Simulation summary

With r²SCAN, we obtain for Sc8N5 (space group R-3m) a highest phonon frequency of 591 cm-1, a mean phonon frequency of 333 cm-1, a Debye temperature of the mean phonon frequency of 638 K, a widest phonon gap of 10 cm-1, a zero point energy of 61.8 meV/atom and an isochoric specific heat at 298 K of 0.603 J/(g K).